Computed values

clean (10-10) surface of ruthenium, recoil ejection of Ru from the surface, kick at 50° to the outward normal, random open azimuth, to the outermost Ru (tied to the surface by 8 Ru-Ru bonds), 0.92 nm² in-plane cell, 0 K; r2SCAN molecular dynamics (remark: not checked against measurements; r2SCAN probably overstates the slab's magnetism); outward E_kin of Ru after escape (estimate for 17.2 eV recoil) 0.30 eV